DFT-PBE run on C (carbon), nanosheet, under an in-plane biaxial strain of +3% (remark: doubtful) finished: workfunction = 4.7 eV
DFT (LDA) run on GeSc2Se2Te2, nanosheet (remark: doubtful) finished: workfunction = 5.2 eV
DFT-r2SCAN run on Sc4COCl4, nanosheet finished: workfunction = 4.2 eV
DFT (LDA) run on PdNb2S4Se2, sheet finished: workfunction = 5.9 eV
DFT-PBEsol run on NbWS4, sheet, +1% biaxial strain in its plane finished: workfunction = 6.0 eV
DFT-r2SCAN run on TaTe2 (tantalum ditelluride), nanosheet, under an in-plane biaxial strain of +1.5% finished: workfunction = 5.1 eV
DFT-PBE run on NiO (nickel oxide), nanosheet finished: workfunction = 4.9 eV
DFT-PBE run on MnBiInTe4, nanosheet (remark: doubtful) finished: workfunction = 4.9 eV